Computed values

Compound & System & Method & Remark & Force on the projectile [eV/Å] & Distance from the projectile to the nearest Si atom [Å] & Depth of the projectile (below the host's highest atom, negative above it) [Å] & Kinetic energy of the projectile [eV] \\
\hline
clean Si(100)-p(2×2) with buckled dimers & one impact of a neutral 50 eV Ar atom, incident at 30° from the normal, on a line that passes 0.69 Å from Si at the top and 1.27 Å from Si 1.4 Å below the top, slab at 0 K, at the moment of the greatest force on the projectile & r2SCAN molecular dynamics & one trajectory, not a mean & 60.3 & 1.41 & -0.58 & 25.79 \\